Computed values

We ran rev-vdW-DF2 on CHNH2* → NH2* + CH* on Ru(10-15) (remark: this method missed its lab check) and found that its reaction barrier measured from the adsorbed reactant is 0.96 eV.

When Mo(CO)4* → Mo(CO)3* + CO* on Mo(321) is calculated with rev-vdW-DF2 (remark: this method missed its lab check), the reaction barrier measured from the adsorbed reactant is 0.51 eV.